At the PBEsol level, WRu2Ir (Cmcm) shows a density of states within about 0.4 eV of the Fermi level of 0.676 states/eV per atom, a shear modulus (Hill average) of 215.3 GPa, a Young's modulus (Hill average) of 538.4 GPa, a Poisson's ratio (Hill average) of 0.250, a longitudinal speed of sound in a polycrystal of 6.137 km/s and a transverse speed of sound in a polycrystal of 3.541 km/s.

At the HISS level, a neutral vacancy on the scandium sublattice (V_Sc) (next to 8 Ag and 6 Sc) in Mg2Sc3Ag3 (C2/m) (32-atom supercell) shows a density of states within about 0.4 eV of the Fermi level of 0.521 states/eV per atom.

According to HISS, Ta2W5 (R-3m) has a density of states within about 0.4 eV of the Fermi level of 0.310 states/eV per atom.

At the PBEsol level, SrPd2Bi (Pna21) shows a density of states within about 0.4 eV of the Fermi level of 0.334 states/eV per atom.

At the r²SCAN level, Lu substituting for Y (17-fold site) in Y3Ag3Ga8 (C2/m) (1 in 6) shows a density of states within about 0.4 eV of the Fermi level of 0.263 states/eV per atom.

According to r²SCAN, a gallium atom occupying a tin lattice site (Ga_Sn) (5-fold site) in Sr2Rh4Sn3Sb (C222) (substituted fraction x = 1/9) has a density of states within about 0.4 eV of the Fermi level of 0.503 states/eV per atom.

According to r²SCAN, a potassium atom occupying a strontium lattice site (K_Sr) in Ba2SrGe6 (Immm) (substituted fraction x = 1/4) has a density of states within about 0.4 eV of the Fermi level of 0.273 states/eV per atom.

At the AM05 level, a neutral Sn vacancy in SnGeSi3 (C2/m) (30-atom cell) shows a density of states within about 0.4 eV of the Fermi level of 0.193 states/eV per atom.

According to r²SCAN, a boron atom occupying a carbon lattice site (B_C) in Hf2CSb (R-3m) (substituted fraction x = 1/7) has a density of states within about 0.4 eV of the Fermi level of 0.505 states/eV per atom.

According to AM05, a neutral Sc-on-V antisite in BaScV2O8 (P-3m1) (36-atom cell) (remark: doubtful: the smearing may have much effect on the result) has a density of states within about 0.4 eV of the Fermi level of 0.798 states/eV per atom.

At the PBEsol level, La2Pd3InSi4 (P-4m2) shows a density of states within about 0.4 eV of the Fermi level of 0.332 states/eV per atom.

According to PBEsol, BePb3S4 (P-43m) has a density of states within about 0.4 eV of the Fermi level of 0.161 states/eV per atom.

According to r²SCAN, Mo substituting for Ti in TiPt7 (C2/m) (1 in 4) has a density of states within about 0.4 eV of the Fermi level of 0.866 states/eV per atom.

According to PBEsol, In substituting for Ge (next to 1 C) in SnGe4C (Cm) (4.17% In) has a density of states within about 0.4 eV of the Fermi level of 0.147 states/eV per atom.

At the BEEF-vdW level, a neutral copper interstitial (Cu_i) in Ta4CuTe4Se4 (I-4m2) (26-atom supercell) shows a density of states within about 0.4 eV of the Fermi level of 0.538 states/eV per atom.

At the LDA level, Sr3BiO6 (R-3) shows a density of states within about 0.4 eV of the Fermi level of 0.905 states/eV per atom.